According to mBEEF, Ba<sub>2</sub>CuSe<sub>3</sub> (Immm, no. 71) has a D(E) averaged from about 0.2 eV below to about 0.2 eV above E<sub>F</sub> of 0.121 states/eV per atom.
At the DFT-r2SCAN level, MgCd<sub>2</sub>Sb<sub>2</sub> (P-3m1, no. 164) shows a D(E) averaged from about 0.2 eV below to about 0.2 eV above E<sub>F</sub> of 0.142 states/eV per atom.
At the DFT-HSE06 level, gamma′-Ni<sub>4</sub>N (remark: doubtful: the cells may be in different spin or electronic states, so their differences needn't come from the stated change) shows a D(E) averaged from about 0.2 eV below to about 0.2 eV above E<sub>F</sub> of 0.456 states/eV per atom and a spin polarization near the Fermi level of -64.13 %.
According to DFT (LDA), LaCuC<sub>2</sub> (Amm2, no. 38) has a D(E) averaged from about 0.2 eV below to about 0.2 eV above E<sub>F</sub> of 0.278 states/eV per atom and an average band velocity magnitude at E<sub>F</sub> of 4.225 10⁵ m/s.